Computed values

compound	case	theory	highest occupied level of the slab relative to the vacuum level before the reaction [eV]	slab ε_LUMO referenced to the vacuum level (before reaction) [eV]	outward dipole moment of the cell at the transition state relative to the unreacted surface [e Å]
α-cristobalite SiO2(101) with 4.9 single silanols per nm²	reaction O-H* + Ti(OMe)4 → O-Ti(OMe)3* + MeOH (first ligand exchange), 1.63 nm² cell	r²SCAN+rVV10	-8.31	-1.60	0.27